Calculated properties

Q: What does DFT (PBE) give for a sheet of GeBi2Te4 (+1% uniaxial strain along a shortest lattice vector) (remark: doubtful: the gap is so narrow that the bands may be inverted)?
A: The electron effective mass is 0.09 m_e.

Q: What does Tersoff (force field) give for SiGe [#8] (+1.2% strain applied along the [010] axis)?
A: The mean atomic volume is 21.4 Å³/atom.